At the r2SCAN level, the (001) surface of As-containing Si at a relative H chemical potential of −0.3 eV shows a surface energy γ of 0.625 J m⁻², a Δμ at which the surface clears of -1.06 eV, a distance from a phase boundary of 0.14 eV and an energy of segregation of -1.04 eV.